Simulation summary

[PBE] W2MoS5Se, Bi at the S position (site 4 of 5) in a sheet, substitution level 1/15 (remark: doubtful): EA = 5.47 eV
[r2SCAN] wurtzite SiGe (P6_3mc), (10-10) surface, 16.9 Å thick hydrogen-passivated film: EA = 3.55 eV
[HSE06+D3(BJ)] InGaSb2 (Pmn2_1), (100) surface, t_film = 6.7 Å: EA = 4.18 eV
[r2SCAN] Ti2S3Se (Cm), sheet, 1 layer: EA = 5.87 eV